Computed values

According to HSE06 at r2SCAN's lattice, substitutional sulfur paired with substitutional antimony in diamond cubic elemental silicon (space group #227) (charge state +1, C_3v symmetry) has a mean bond length d_S–Si from the defect S to its 3 nearest Si atoms (64-atom host supercell, 1×1×1 k-mesh) of 2.287 Å.